- AlH3I* → AlH3* + I* on Cu(111): rev-vdW-DF2 (remark: this method puts whole depositions too far uphill; a bond is so stretched that an adsorbate may be little more than its pieces) ΔE_r (each adsorbed species calculated separately) -0.13 eV
- Ru (0001), bare, reaction [C6H15O3Si]* + Hf(NMe2)4 → NMe2* + [C6H15O3Si]Hf(NMe2)3* (Hf(NMe2)4 = tetrakis(dimethylamido)hafnium) at a full inhibitor layer of trimethoxy(propyl)silane (bound by Si(nPr)(OMe)3 → SiC6H15O3* + ½ H2; 1.9 per nm²), 1.57 nm² surface unit cell: rev-vdW-DF2//r2SCAN+rVV10 (remark: not checked against measurements) reaction energy to the adsorbed products, relative to the separated reactants 0.28 eV
- CH3CH(CH2)CH3(ads) → CH3C(CH2)CH3(ads) + H(ads) on Al3Sc(111) with mixed Al/Sc termination: RPBE//rev-vdW-DF2 (remark: not checked against measurements) ΔE_r (each adsorbed species calculated separately) 0.06 eV
- the reaction Ru(acac)* + H* → Ru* + Hacac* on Al-terminated RuAl(100), Hacac: acetylacetone (enol), acac: acetylacetonate: r2SCAN+rVV10//rev-vdW-DF2 (remark: this method puts whole depositions too far uphill) ΔE_r (each adsorbed species calculated separately) 0.41 eV
- (111) surface of silicon with one F atop every top-layer Si atom, etch step (*Si)3Si• + HF(g) → (*Si)3SiF + H(g) (the dangling bond taking F from HF), surface unit cell of 1.15 nm²: rev-vdW-DF2//r2SCAN+rVV10 (remark: not checked against measurements) reaction energy from the separated reactants to the separated products 0.38 eV
- CNH2(ads) → CNH(ads) + H(ads) on NiAl(110) with mixed Al/Ni termination: rev-vdW-DF2 (remark: not checked against measurements) ΔE_r (each adsorbed species calculated separately) -0.15 eV
- conversion of adsorbed MoO2(NH2)Br2 to adsorbed MoO2(HBr)(NH)Br on Mo/N-terminated β-Mo2N(001): RPBE//rev-vdW-DF2 (remark: this method puts whole depositions too far uphill) ΔE_r (each adsorbed species calculated separately) 1.54 eV
- formation of cyclo[C(C)CHCHCHCHCH]* and H* from cyclo[C(CH)CHCHCHCHCH]* on the Mo(110) facet: r2SCAN+rVV10//rev-vdW-DF2 (remark: not checked against measurements) ΔE_r (each adsorbed species calculated separately) -0.30 eV